Ni₆SnSb (Fm3̄m, no. 225), 1/1 superlattice by GGA-PBEsol → electronic density of states near the Fermi level (within about 0.4 eV) 0.627 states/eV per atom
TaTiSi (P4/nbm, no. 125), 2/2 superlattice by r²SCAN → electronic density of states near the Fermi level (within about 0.4 eV) 0.547 states/eV per atom